First-principles data

Within r2SCAN+rVV10, Cs2Hg3Te4 (Ibam, #72) is found to have a formation energy of -0.6 eV/atom.
Within r2SCAN, Al2SnAs2Te (R3m, #160) (ISPIN = 1) is found to have a volume of 26 Å³/atom.
YPdO2 (R-3m, #166) was studied in PBEsol, where its density equals 6.11 g/cm³ and its states at Fermi level equals 0.27 per eV per atom.
Within r2SCAN, Ba2SnTcO6 (Fm-3m, #225) is found to have a computed least direct gap of 1.02 eV.
In the lab, ThSi (Pnma) shows a formation enthalpy of -0.653 eV/atom (298 K). FeB-type ThSi was studied in r2SCAN, where its formation energy equals -0.7 eV/atom.
SnI3 (R-3) was studied in HSE06, where its computed least direct gap equals 1.03 eV.
Within r2SCAN+U, LiMnF4 (I41md) is found to have a largest atomic moment of 3.29 μB, a magnetisation of 0.70 T and a lead of parallel spins over the best other order of 3.2 meV per magnetic atom.
RbLi4Br5 (I-4, #82) was studied in r2SCAN+rVV10, where its density equals 3.02 g/cm³, its energy above competing phases equals 57 meV/atom and its cohesive energy equals 3.20 eV/atom.
When UO3 (P-3m1) is measured, the density is 8.3 g/cm³ (α, hexagonal). alpha-UO3 (P-3m1, #164) was studied in r2SCAN+U, where its density equals 9.26 g/cm³ and its energy above competing phases equals 78 meV/atom.
Within r2SCAN, Li4Mg4Sn3 (P-3m1, #164) is found to have a volume of 20 Å³/atom.
Within r2SCAN+rVV10, Ac3BiSe3 (C2, #5) is found to have a density of 8.51 g/cm³ and a cohesive energy of 5.23 eV/atom.
Within r2SCAN, KNaCd2H6 (R32) is found to have a computed band gap of 0.0 eV.
Within r2SCAN+rVV10, NaSnAs (R3m, #160) is found to have a density of 4.37 g/cm³, an energy above competing phases of 29 meV/atom and a cohesive energy of 2.94 eV/atom.
Cs2ScGaBr6 (Fm-3m, #225) was studied in r2SCAN+rVV10, where its density equals 4.10 g/cm³, its energy above competing phases equals 56 meV/atom and its cohesive energy equals 3.52 eV/atom.
C2H4O2Se2 (P21, #4) was studied in r2SCAN+D3, where its formation energy equals -0.4 eV/atom.
ThRu3C (Pm-3m) (no spin) was studied in r2SCAN, where its shear modulus equals 111 GPa and its Young's modulus equals 288 GPa.
Within r2SCAN, Ba2SrPb2O7 (Pca21, #29) is found to have a formation energy of -2.1 eV/atom.
LaAuGe (P63mc, #186) was studied in r2SCAN, where its density equals 9.43 g/cm³ and its states at Fermi level equals 0.18 per eV per atom.
Na2MgSb2 (P4/mbm, #127) was studied in r2SCAN, where its computed band gap equals 0.0 eV.
Within r2SCAN+U, CoSnF8 (P-1, #2) (element: Li) is found to have a mean voltage of filling it with Li of 6.95 V and a capacity on filling it with Li of 80 mAh/g.
Within HSEsol, CsNbI4Cl2 (C2, #5) is found to have an energy above competing phases of 25 meV/atom.
Na3CuC4 (R32) was studied in DD-r2SCANH with spin-orbit coupling, where its excess of the least direct gap over the band gap by DD-r2SCANH equals 0.24 eV.
BiTeI (P3m1, #156) was studied in r2SCAN with spin-orbit coupling, where its share of the conduction edge's spins on one axis in r2SCAN equals 50 % and its valley splitting of the valence edge in r2SCAN equals 0.000 meV.
Within DD-RSH-CAM with spin-orbit coupling, BiTeF (P63mc, #186) is found to have a computed excess of the least direct gap over the band gap by DD-RSH-CAM of 0.29 eV.